DFT results

Calculations on ZnBeSi2N4 (Pc) with DD-r2SCANH with spin-orbit coupling yield a calculated band-gap energy of 6.89 eV.

With GW (G₀W₀@HSE06), we obtain for Ag2CdSiO4 (I-4) (start: HSE06) a calculated band-gap energy of 2.07 eV.

Calculations on Ba16Ti7GeSe32 (Cm) with HSEsol yield a calculated band-gap energy of 2.70 eV.

With HSE06 hybrid DFT, we obtain for monoclinic Zn3O(SO4)2 (P2_1/m) a calculated band-gap energy of 5.62 eV.